Computed values

- Si-terminated HfSi(210) (lattice constants b < c < a) with adsorbed SiHCl₂: r2SCAN+rVV10//rev-vdW-DF2 (remark: the same calculation in rev-vdW-DF2 missed its lab check) formation energy E_f with respect to gaseous HCl, SiH₄ and H₂ -3.30 eV
- amorphous Ga₂O₃, Ga atom (neighbours O at 1.84, 1.90 and 1.94 Å; H at 1.69 Å; nearest metal Ga at 2.82 Å; 1.66 Å from the defect) at an O vacancy holding one H (charge 0; as H on metal; the missing O was bonded to 3 Ga; nearest metals Ga at 1.7 Å, Ga at 2.0 Å, Ga at 2.2 Å, Ga at 3.0 Å and Ga at 3.4 Å): LAK on r2SCAN geometries (remark: a learned potential made the glass; this form is never the stable one in HSE06) local s spin magnetization inside the PAW sphere 0.041 electrons, np↑ − np↓ within the atomic PAW sphere 0.041 electrons, atomic d spin population ρd within the PAW radius 0.012 electrons
- silicon (100) surface, 2×1 dimer reconstruction, with one hydrogen atom on each dimer atom, reaction aniline → NHPh* + H* (by N-H scission, opening one of the surface's Si-Si bonds), 1.18 nm² of surface per supercell: ωB97M-V//r2SCAN+rVV10 (remark: not checked against measurements) ΔE_rxn (separated reactants → adsorbed products) -0.77 eV
- Ge (Fd3̄m, #227), primary knock-on germanium atom, 144-atom simulation box at 0 K, 4 bonded Ge neighbours, knock-on along [-1 -0.52 -0.09] at 43° to the direction towards one of them, Ge atom 3.8 Å forward along the recoil axis and 1.2 Å off it: r2SCAN molecular dynamics (remark: not checked against measurements) TDE for any surviving defect 16.4 eV, displacement threshold Td for generating any Frenkel pair 16.4 eV
- a-SiO₂ (4.1 OH/nm²), reaction O-H* + HfCl4 → O-HfCl3* + HCl at a full inhibitor layer of tris(dimethylamino)(methyl)silane (bound by SiMe(NMe2)3 + H* → SiC5H15N2* + C2H7N; 1.4 per nm²), 1.45 nm² of surface per supercell: r2SCAN+rVV10 (remark: one patch of a glass that a learned potential made; the slab has a lower form) H–Cl distance of the forming or breaking bond in the activated complex 1.30 Å, Hf–O distance of the forming or breaking bond in the activated complex 2.02 Å, shortest of 3 reacting O–H distances in the TS geometry 0.96 Å, reacting O-H distance at the transition state, longest of 3 2.27 Å, Hf–Cl distance of the forming or breaking bond in the activated complex 2.79 Å
- a-In–Ga–Zn–O with cation ratio In:Ga:Zn = 2:1:3, Zn atom (bonded to 4 O; 3.42 Å from the defect) at an O vacancy (charge 0; the missing O was bonded to 2 In, 1 Ga and 1 Zn; nearest metals Ga at 1.7 Å, In at 2.1 Å, In at 2.4 Å, Zn at 2.7 Å and Zn at 2.9 Å): HSE06 on r2SCAN geometries (remark: such values missed their lab check; a learned potential made the glass; it may ionize in a larger cell) ⁶⁷Zn quadrupole coupling C_Q (eQV_zz/h) -13.0 MHz
- a-HfO₂ (6.7 OH/nm²) after dissociative adsorption of MoOCl₄ into MoOCl₃* and Cl*, reaction MoOCl3* + H2 → MoHOCl2* + HCl, 1.19 nm² supercell, gas pressure 10 Pa: transition-state theory on ωB97M-V//r2SCAN+rVV10 (remark: not checked against measurements; a lower path may exist; one patch of a glass that a learned potential made; the precursor's own reaction is doubtful; the reference surface relaxed to a lower form) Arrhenius activation energy of the reaction from the adsorbed state at 250 °C 1.36 eV, log10(k/s⁻¹) from the adsorbed state at 250 °C -4.5, log10 of the reaction probability per impingement at T = 250 °C -16.3
- beta-Si₃N₄ (P6₃/m, #176), v_N, q = +3, N site (3 × Si, 1.73 Å): DFT-r2SCAN ⟨q_Bader⟩ over 3 Si atoms at 2.4 Å from the defect centre 2.96 e, ⟨q_Bader⟩ over 5 N atoms at 2.8 Å from the defect centre -2.30 e, ⟨q_Bader⟩ over 6 N atoms at 2.9 Å from the defect centre -2.30 e, ⟨q_Bader⟩ over 2 Si atoms at 3.4 Å from the defect centre 3.09 e
- 4H-SiC, O_C–O_C center, 4H polytype, charge +2, on the C site with 4 Si at 1.88 to 1.90 Å, atom: O with 3 Si at 1.80 to 1.83 Å, part of the defect: DFT-r2SCAN net Bader charge on O in the ground state -1.70 e
- isolated neutral P–Ge diatomic system, lowest state found, referenced to the free atoms: scalar-relativistic Hartree-Fock (remark: not checked against measurements) E_int at R = 1.8 Å 0.554 eV, E_int at R = 2 Å -0.879 eV
- Co(0001) (clean surface), reaction MoCl5 → MoCl4* + Cl* at a full inhibitor layer of 3-hexyne (bound by hexyne → C6H9* + ½ H2; 3.4 per nm²), 1.47 nm² supercell, gas pressure 10 Pa: transition-state theory on optB88-vdW//r2SCAN+rVV10 (remark: not checked against measurements; each molecule is taken to wait as the bound ion; from a constrained structure, not a true saddle; the adsorbed precursor is ionized, so this holds only at about one per cell; with estimated vibrations) Arrhenius activation energy of the reaction from the adsorbed state at 400 °C 0.50 eV, log10(k/s⁻¹) from the adsorbed state at 400 °C 8.4, log10 of the site-normalised forward rate (s⁻¹) at 400 °C, reverse step neglected 4.1
- gaseous Si(allyl)(OMe)3, name: (allyl)trimethoxysilane: ωB97M-V//ωB97X-D3(BJ) (remark: not checked against measurements) IE_v 9.09 eV, first adiabatic ionization energy (cation relaxes to a rearranged structure) 8.26 eV
- CHCHCHCHC adsorbed at the Ru/Si-terminated (110) face of CsCl-type RuSi: r2SCAN+rVV10//rev-vdW-DF2 (remark: the same calculation in rev-vdW-DF2 missed its lab check; the surface itself rearranges) formation energy relative to CH₄(g) and H₂(g) 6.59 eV
- the gas-phase dissociative ionization e⁻ + InHI2 → InI2⁺ + H + 2 e⁻: ωB97M-V//ωB97X-D3(BJ) (remark: not checked against measurements) thermodynamic threshold energy at 0 K 10.12 eV
- a-In–Ga–Zn–O with cation ratio In:Ga:Zn = 1:1:2, O atom (neighbours Ga at 1.80 Å (which has 4 O), Zn at 1.91 Å (4 O), Zn at 1.95 Å (4 O)), no defects, quench #4, broadening = 1 eV, energy calibrated to expt. ZnO peak: LAK with a full core hole on r2SCAN geometries (remark: not checked against measurements; a learned potential made the glass) oxygen K-edge photoabsorption cross section at peak 1 of 2 1.02 Mb, O K-edge XAS peak cross-section (peak 2 of 2) 0.52 Mb
- wurtzite AlN with Zn on 8.33% of the cation sites and Sn on 8.33% of the cation sites, stress-free, one quasi-random Al40Zn4Sn4N48 cell: DFT-r2SCAN (remark: the same calculation in r2SCAN+rVV10 missed its lab check) ε∞,⊥ 4.55, high-frequency dielectric constant parallel to the c axis 4.81
- the gas-phase reaction AlCpCl2 → AlCl2 + Cp: a collision-limit estimate on r2SCAN-D4//PBE0-D3(BJ) with Lindemann falloff (remark: not checked against measurements) log k upper limit (base 10, k in s⁻¹) at 300 °C and 100 Pa N₂ -9.9
- a-In–Ga–Zn–O with cation ratio In:Ga:Zn = 2:1:1, O atom (bonded to 2 In and 1 Ga at 1.83 to 2.16 Å) (the higher in coupling of 2 such), pristine structure from quench run 5: DFT-r2SCAN (remark: such values missed their lab check; a learned potential made the glass) C_Q (e²qQ/h) of ¹⁷O 5.49 MHz, ηQ 0.72
- gas-phase reaction Ni(CO)3(NCMe) → Ni(CO)3 + MeCN, NCMe: acetonitrile: r2SCAN-D4//PBE0-D3(BJ) (remark: this method missed its lab check) bond dissociation energy at 298 K (as an enthalpy) 80.0 kJ mol⁻¹
- aqueous cleavage of the Si-N bond of SiH-NH at a corner of the cage Si4(NH)6, whose other corners bear H (a cluster model of silicon nitride) by water, alternative direct route with no adduct rather than the lowest route found, in neat water with 3 additional explicit waters: ωB97M-V/C-PCM//B3LYP-D4 (remark: this method missed its lab check; ωB97M-V's Si-N barriers are far below those from measured etch rates) Gibbs free energy barrier at 25 °C (largest rise from the reactants or any preceding minimum) 85.8 kJ mol⁻¹
- H* on Mo(110) with 24.0 pre-adsorbed B* per nm², slab area 1.75 × 10⁻¹⁴ cm² per cell: rev-vdW-DF2 (remark: this method missed its lab check on clean surfaces; the search may have missed a lower arrangement of the layer) formation energy E_f with respect to gaseous H₂ -0.76 eV
- an isolated pair of neutral Mg and Au atoms, lowest electronic state found, classical scattering by the repulsive part of the potential, by centre-of-mass energy: scalar-relativistic MP2 (remark: not checked against measurements) MTCS at 100 eV 3.97 Å², MTCS at 300 eV 2.40 Å²
- the reaction NH3* + O* → NH2* + OH* on Ru(10-15): harmonic transition-state theory on optB88-vdW//rev-vdW-DF2 (remark: the same calculation in rev-vdW-DF2 missed its lab check on barriers) log10 of the forward rate constant in s⁻¹ at 200 °C, per site at unit coverages 3.2, log10 of the forward rate constant in s⁻¹ at 300 °C, per site at unit coverages 4.8, log10 of the forward rate constant in s⁻¹ at 400 °C, per site at unit coverages 5.9, log10(k_rev/s⁻¹) at 300 °C, per site at unit coverages 3.4
- an N dangling bond (backed by three Ga) near the interface of SiO2 on the polar faces of GaN, 0.8 Å into the GaN from interface 2, the N face, (000-1), of GaN against SiO2, total charge 0, reaction: N• + H2 → N-H + H: RPBE (remark: one path at one site in one model; the reactants have a lower arrangement; not checked against measurements) energy change of the reaction (products minus reactants) -0.55 eV
- isolated neutral Cu–Re diatomic system, lowest state found, referenced to the free atoms: scalar-relativistic CCSD(T) (remark: not checked against measurements; lacks spin-orbit coupling, which matters here; less sure, as one determinant describes the pair poorly) E_int at R = 1 Å 151.8 eV, E_int at R = 1.1 Å 93.55 eV, E_int at R = 1.2 Å 58.46 eV, E_int at R = 1.5 Å 15.22 eV
- corundum (Al₂O₃), P_Al, neutral charge state: DFT-r2SCAN off-centre shift of phosphorus relative to the lattice site 0.27 Å
- AbbA CbA structure of the antiparallel (AP) bilayer with PtS₂ above GaS, site order bottom to top, uppercase = anion, coherently strained layers: optB86b-vdW (remark: not checked against measurements) potential step ΔV (upper minus lower vacuum) -210.6 mV, rigid-layer shear mode frequency 19.4 cm^-1, rigid-layer breathing mode frequency 27.4 cm^-1
- gaseous Sc(OMe), name: methoxoscandium: ωB97M-V without VV10//ωB97X-D3(BJ) (remark: not checked against measurements) mean electronic polarisability at zero frequency 18.6 Å³
- gas-phase reaction Ta(NEt)(OMe)3 → Ta(NEt)(OMe)2 + OMe: r2SCAN-D4//PBE0-D3(BJ) (remark: not checked against measurements) bond dissociation energy at 298 K (as an enthalpy) 451.1 kJ mol⁻¹
- Ag segregated to the Σ11 (113)[11̄0] symmetric tilt GB in face-centred cubic Ir, dopant on Ir site, 1.17 dopant atoms/nm²: PBEsol + Landauer transport (remark: the same calculation in r2SCAN missed its lab check on pure metals' clean boundaries; may not be converged) increase in resistance-area product over the clean boundary 0.065 fΩ m², RA product 0.344 fΩ m², electron reflection coefficient R (mean) 41.4 %, ballistic Landauer conductance per unit area 1.203 ×10¹⁵ S/m²
- a-InGaZnO₄ at a low density of 5.24 g/cm³, In atom (bonded to 5 O; 3.56 Å from the defect) at an O vacancy holding one H (charge -1; as H on metal; the missing O was bonded to 2 In and 1 Zn; nearest metals In at 1.6 Å, In at 1.8 Å, Zn at 2.2 Å, Zn at 2.6 Å and In at 3.4 Å): LAK on r2SCAN geometries (remark: such values missed their lab check, which had only other elements; a learned potential made the glass; metals trap two of the electrons, and in HSE06 such forms are almost never as stable as charge +1) nuclear quadrupole interaction constant C_Q(¹¹⁵In) -394 MHz
- HfO₂ in the tetragonal P42/nmc phase with 12.5% lanthanum and 12.5% niobium substitution on the cation sublattice, stress-free, Hf₂₄La₄Nb₄O₆₄ SQS supercell, one configuration: DFT (LDA) (remark: not checked against measurements; the tetragonal cell is distorted, and is tetragonal only on average) calculated E_gap (counting any defect levels) 3.1 eV